DFT results

## gaseous YCp2H, name: bis(cyclopentadienyl)hydridoyttrium
ωB97M-V//ωB97X-D3(BJ) results
ΔE_relax (cation, neutral geometry → rearranged cation geometry): -1.55 eV

## hydroxylated monoclinic HfO2(-111), with 2.3 terminal OH and 2.3 bridging OH per nm², Hf atom (bonded to 4 N, and to O of the surface) of intact adsorbed Hf(NEt2)4, coverage 0.57 per nm²
r2SCAN ΔSCF on r2SCAN+rVV10 geometries results
remark: its lab check passed, but had no case like this; its calibration, in a metal, may not carry over; at best metastable, as a reacted form is lower; less sure for a transition metal in a compound
Hf 4f7/2 BE (vs. E_vac of the adsorbate-free surface, one-point calibration to experiment): 19.90 eV

## subsurface interstitial O under the Rh(111) surface, the most weakly bound atom of an adsorbed layer of 14.2 O atoms/nm² (8 per cell), with the others left on the surface, most stable site 2.15 to 4.3 Å deep
r2SCAN+rVV10 on rescaled rev-vdW-DF2 geometries results
remark: the same calculation in rev-vdW-DF2 missed its lab check on pure metals; the slab may have a lower magnetic state
energy relative to adsorbed O: 1.84 eV

## the reaction SiCl4* → SiCl3* + Cl* on Ru/Si-terminated CsCl-type RuSi(110) precovered with 12.3 F per nm², 0.97 nm² cell
harmonic transition-state theory on rev-vdW-DF2 results
remark: this method missed its lab check on clean surfaces' barriers; the layer has a lower arrangement that the search missed; the surface itself rearranges; counts from the reactant's rearranged layer; the top may be too high, as its layer is in a higher form than the reactant's; may include a further rebuilding of the surface; only an estimate, as no saddle converged; DFT didn't follow the whole path
log₁₀ of the reaction probability per gas-surface collision at 300 °C, without blocking by the layer: -31.5

## α-cristobalite SiO₂(101) surface with 4.9 single silanol groups per nm², band of the O-H stretch of weakly hydrogen-bonded OH bonded to Si (the higher in wavenumber of 2 such; 3 modes per cell) at the reacting site before the step O-H* + HfI4 → O-HfI3* + HI, lateral cell size 1.6 nm²
r2SCAN+rVV10 results
mean bond length ⟨r⟩ of the stretching bonds: 0.964 angstrom
bond-parallel Cartesian force constant k∥ between the two bonded atoms: 48.9 eV/Å²
d(H···O): 2.55 angstrom

## freestanding (001)-oriented monoclinic ZrO₂ (P21/c) thin film with a thickness of 6 cation layers, 2×1 in-plane supercell, bare slab, 1 Ba replacing Zr plus 1 O vacancy in a 54 Å² cell, dopants in the film's middle layers
r2SCAN+rVV10 results
remark: not checked against measurements; the doped film is only metastable
Ba solution energy with rock-salt BaO as the Ba source and monoclinic ZrO₂ as the sink: 1.362 eV per Ba
absolute change in vacuum-level offset upon doping: 0.63 eV

## bixbyite In₂O₃, Mo on the In site adjacent to Al on the In site, charge +2, spin 1/2, on the In site with 6 O at a mean 2.18 Å and the In site with 6 O at a mean 2.19 Å, about C1 symmetry, nucleus: Mo with 6 O at 1.81 to 2.24 Å, part of the defect and with the most spin
DD-PBE0 on HSE06 geometries results
remark: transition-metal guests' couplings missed their lab check; the orbital term is left out, and may be large
⁹⁵Mo Fermi-contact hyperfine constant: 96.9 MHz
anisotropic ⁹⁵Mo hyperfine constant b (A∥ = a + 2b): 35.0 MHz

## β-Si₃N₄(0001) functionalized with NH₂ at 6.0/nm² and NH at 6.0/nm², band of the symmetric N-H stretch of NH2 bonded to Hf (2 modes per cell) at the reacting site after the step N-Hf(NH2)(NEtMe)2* + NH3 → N-Hf(NH2)2(NEtMe)* + HNEtMe (earlier: Hf(NEtMe)4 binds at N-H and loses NEtMe as HNEtMe, then NH3 replaces the grafted group's NEtMe with NH2, releasing HNEtMe), lateral cell size 1.5 nm²
DFT-PBEsol results
remark: the product may have lower forms
mean bond length ⟨r⟩ of the stretching bonds: 1.022 angstrom

## initially bare CoSi2(111), ending in a Si-Co-Si trilayer, after adsorbing 0.9 S per nm², reaction H2S(g) → S(surface) + H2(g), 1.10 nm² cell
rev-vdW-DF2//r2SCAN+rVV10 results
remark: not checked against measurements
mean energy change of the reaction on going from zero to this coverage: -1.12 eV

## In-Zn-O in the amorphous phase (In:Zn at. ratio 2:1), O atom (bonded to 3 In; 2.69 Å from the defect) at an O vacancy (charge +2; the missing O was bonded to 2 In and 2 Zn; nearest metals Zn at 2.1 Å, In at 2.4 Å, Zn at 2.5 Å, In at 2.7 Å and In at 3.2 Å)
LAK on r2SCAN geometries results
remark: such values missed their lab check; a learned potential made the glass
¹⁷O quadrupolar coupling constant C_Q: 4.84 MHz

## vitreous TiO₂, one triplet O2 molecule, lowest-energy site in one cell, centered 2.49 Å from the nearest atom of the pristine glass, shortest O–O contact 2.69 Å
r2SCAN on r2SCAN+rVV10 geometries results
remark: not checked against measurements; a learned potential made the glass; the search can miss sites where the gas takes an electron or reacts
insertion energy (from the gas phase, negative when bound): 0.38 eV

## In-Ga-O in the amorphous phase (In:Ga at. ratio 1:5), O atom (bonded to 1 In and 2 Ga; 2.09 Å from the defect) at interstitial H (charge -1; as a hydroxyl; nearest metals Ga at 2.5 Å, Ga at 2.6 Å, Ga at 2.8 Å, Ga at 3.0 Å and Ga at 3.2 Å)
HSE06 on r2SCAN geometries results
remark: such values missed their lab check; a learned potential made the glass; metals trap two of the electrons, and in HSE06 such forms are almost never as stable as charge +1; includes a lasting rearrangement of the glass
¹⁷O quadrupolar coupling constant C_Q: 4.07 MHz

## otherwise hydrogen-terminated diamond(111), reaction H2O(g) → OH* + H* (dissociative adsorption) at two neighbouring top atoms (bare C and bare C), 0.88 nm² slab cell
RPBE//r2SCAN+rVV10 results
remark: r2SCAN+rVV10 missed its lab check on barriers; a spin crossing wasn't calculated; a structure isn't fully relaxed; its electronic state is in doubt
transition-state energy relative to the adsorbed state: 0.39 eV
ΔETS with reactants at infinite separation as reference: 0.31 eV

## substitutional vanadium at the Sn site in free-standing monolayer 1T-SnS₂
dielectric-dependent range-separated hybrid r2SCAN results
remark: a charge is only barely stable
stable defect charge q (EF = midgap): -1 e
highest thermodynamically stable charge state: 1 e
smallest stable q (signed): -2 e

## anatase TiO2 with 2 La for Ti and 1 W for Ti in 8 formula units, lowest arrangement found, stress-free, space group P1
DFT (LDA) results
remark: not checked against measurements; the anatase cell is probably only metastable; the anatase cell is partly reconstructed
calculated energy band gap: 2.0 eV

## bare amorphous Al2O3, surface Al atom (bonded to 5 O; 2.4 Å below the adsorbate-free surface's top heavy atom) beside intact adsorbed MeOH, coverage 0.90 per nm²
r2SCAN+rVV10 results
remark: one small patch, and a learned potential made the glass; at best metastable, as a reacted form is lower
shortest Al-O bond distance: 1.78 angstrom
max. Al-O bond distance: 2.06 angstrom